With r2SCAN ΔSCF on r2SCAN+rVV10 geometries, we obtain for a C atom (in CO2; bonded to 2 O, and to N of the surface) of reacted CO2 (turned into CH2NO2 (with NH2 from the slab, on Al)) on AlN(0001) with NH3 adsorbed on a quarter of the first-layer Al atoms and NH2 on all the others (adsorbate coverage of 1.00 per nm²) (remark: not checked against measurements; the slab has an unscreened polarization field; other products may be lower) a C 1s initial-state shift vs. C bound to 2 O in CO2(g) of -1.46 eV. With r2SCAN ΔSCF on r2SCAN+rVV10 geometries, we obtain for a C atom (in C3H9Si; bonded to 3 H and Si; one of 3 alike) of the adsorbed product of the step O-H* + SiMe3(NMe2) → O-SiMe3* + HNMe2 on amorphous HfO2 with 6.7 OH per nm² (coverage 0.84 per nm²) (remark: not checked against measurements; one small patch, and a learned potential made the glass; the product may have lower forms) a C 1s core-electron binding-energy shift excluding final-state relaxation, relative to C coordinated by 3 H and Si in gas-phase SiMe₃(NMe₂) of -0.11 eV. With r2SCAN ΔSCF on r2SCAN+rVV10 geometries, we obtain for a C atom (bonded to 3 F and C; one of 2 alike) of intact adsorbed hexafluoroacetylacetone (enol) on bare Cu2O(111) surface (adsorbate coverage of 0.81 per nm²) (remark: not checked against measurements; another termination may be more stable; the surface is metastable, as it has a lower form; includes a rearrangement of the slab; at best metastable, as a reacted form is lower) an initial-state part of the C 1s shift (relative to C bonded to 3 F and C in gaseous Hhfac, a mean over 2 such atoms) of -0.49 eV. Calculations on a C atom (in C12H35HfN4; bonded to 2 H, N and C; one of 4 alike) of reacted Hf(NEtMe)4 (turned into C12H35HfN4 (with H3 from the slab, on O)) on (111) face of TiN with a full O adlayer, one-third H-capped, occupying the positions of the missing next N layer (adsorbate coverage of 0.62 per nm²) with r2SCAN ΔSCF on r2SCAN+rVV10 geometries (remark: not checked against measurements; an idealized termination; other products may be lower) yield an initial-state part of the C 1s shift (relative to C bonded to 2 H, N and C in gaseous Hf(NEtMe)4, after adding the adsorbate-free surface's work function) of 1.49 eV. Calculations on a C atom (bonded to 1 C at 1.56 Å and 3 Si at 1.92 to 1.95 Å; 1.7 Å from the defect's centre; 5.5 Å into the 4H-SiC from the interface) at a Si vacancy (charge +1; spin moment 1 μB; 6.8 Å into the 4H-SiC from the interface) in a stack of SiO2 on a 4H-SiC(11-20) substrate with PBEsol ΔSCF on HSE06 geometries (remark: atoms' shifts narrowly missed their lab check; one small model of the interface; atoms move off their sites) yield a C 1s core-level shift in the initial-state approximation, with respect to the same atom in the absence of the defect of 1.17 eV and a final-state contribution to the C 1s core-level shift relative to the same atom without the defect of -0.12 eV. With r2SCAN ΔSCF on r2SCAN+rVV10 geometries, we obtain for a C atom (in C10H14CuO4; bonded to 3 H and C; one of 4 alike) of the adsorbed product of the step Cu(acac)2 → Cu(acac)* + acac* on uncovered (111) face of copper (adsorbate coverage of 1.14 per nm²) (remark: not checked against measurements; the product may have lower forms) a carbon 1s chemical shift (initial-state part, relative to carbon bonded to 4 H in CH4 vapour, after adding the work function of the surface without adsorbates) of 1.50 eV.